DFT results

r2SCAN predicts that a Se substitutional on Te in sulvanite-type TaCu3Te4 (sublattice concentration 1/16) has an energy of substitution of -0.52 eV.

HSE06 predicts that the (001) surface of Cu4Pt in #87 (3.7 Å thick) has a D(E) averaged from about 0.2 eV below to about 0.2 eV above E_F of 0.230 states/eV per atom.

HSE06 gives W2NbC3 in #187 a D(E) averaged from about 0.4 eV below to about 0.4 eV above E_F of 0.290 states/eV per atom.

rev-vdW-DF2 gives In4Sc2TeS7 in #6 an enthalpy of formation of -0.99 eV per atom.

r2SCAN+rVV10 gives an Al substitutional on Pb (site 2 of 3) in HgSn2Pb3Te6 in #6 (sublattice concentration 1/6) a D(E) averaged from about 0.4 eV below to about 0.4 eV above E_F of 0.233 states/eV per atom.

r2SCAN predicts that Al2Cu3Zn3Ca4 in #6 has a V/N of 18.9 Å^3/atom.

HSE06 predicts that a (11-20) film of NaAcTe2 (about 9 Å thick ({110} on the underlying cubic axes)) has a calculated lowest direct bandgap of 2.419 eV.

HISS predicts that Bi2Pd4Sr3Sb2 in #164 has a D(E) averaged from about 0.4 eV below to about 0.4 eV above E_F of 0.249 states/eV per atom.

rev-vdW-DF2 predicts that Sc substituting for Ti in ZrTiSe4 in P2/m (1 in 4) has a D(E) averaged from about 0.4 eV below to about 0.4 eV above E_F of 0.217 states/eV per atom.

optB86b-vdW gives NiCo2FeB4 in #6 a D(E) averaged from about 0.4 eV below to about 0.4 eV above E_F of 0.395 states/eV per atom.

r2SCAN+D3(BJ) gives Mo3NbSe8 in #187 an a-axis lattice constant of 3.341 Å and a lattice parameter c of 25.86 Å.

PBEsol gives an As substitutional on Sb (9-fold site) in Pd6BaSb4 in #187 (sublattice concentration 1/12) a D(E) averaged from about 0.4 eV below to about 0.4 eV above E_F of 0.481 states/eV per atom.